1. BH2Br + H2 → BH3 + HBr (gas-phase protonolysis): ωB97X-D3(BJ) length of the reacting B–Br bond in the first reactant 1.89 Å, B-Br Mayer BO (reacting bond, reactant 1) 1.34, net charge on the B atom in reactant 1 by Hirshfeld partitioning 0.15 e, reactive hydrogen–hydrogen bond length in the second reactant 0.76 Å, order of the reacting hydrogen-hydrogen bond in the second reactant from Mayer analysis 1.00
2. the aqueous cleavage of the Si-N bond of Si(NH2)2(OH)-NHSiH3 (a cluster model of silicon nitride) by H3PO4, no further explicit waters, etchant at 1 mol/L, associative path: PBE0-D3(BJ)/SMD//B3LYP-D4 (remark: this method missed its lab check) Gibbs free energy of the reactant complex relative to the separated reactants at 25 °C -37.8 kJ/mol, relative Gibbs energy of TS1 (Si-O bond forming and H transfer, 25 °C, separated reactants taken as zero) -11.1 kJ/mol, ΔG(INT1, adduct) at 25 °C relative to separated reactants -80.2 kJ/mol, relative free energy at 25 °C of the adduct formed as the second intermediate, with the sum of the isolated reactants set to zero -47.6 kJ/mol, ΔG(separated reactants → H-transfer TS3) at 25 °C -45.1 kJ/mol, ΔG(separated reactants → adduct IM3) at 25 °C -59.1 kJ/mol
3. gaseous Zn(allyl)Me, name: (allyl)(methyl)zinc: binary-encounter-Bethe (BEB) theory on G0W0 levels//ωB97X-D3(BJ) (remark: not checked against measurements) total electron-impact ionization cross section Q_ion(10 eV) 0.298 Å², total electron-impact ionization cross section Q_ion(12 eV) 0.879 Å², total electron-impact ionization cross section Q_ion(15 eV) 2.49 Å², total electron-impact ionization cross section Q_ion(20 eV) 5.60 Å², total electron-impact ionization cross section Q_ion(30 eV) 10.1 Å², total electron-impact ionization cross section Q_ion(50 eV) 13.8 Å²
4. gas-phase silylation Ir(hfac)(CO)2 + SiH4 → Ir(SiH3)(CO)2 + Hhfac, Hhfac: hexafluoroacetylacetone (enol), hfac: hexafluoroacetylacetonate: ωB97X-D3(BJ) length of the reacting Ir–O bond in the first reactant 2.05 Å, Ir-O Mayer BO (reacting bond, reactant 1) 0.88, net charge on the Ir atom in reactant 1 by Hirshfeld partitioning 0.10 e, r(H-Si) for the reacting bond of reactant 2 1.48 Å, H-Si Mayer BO (reacting bond, reactant 2) 0.96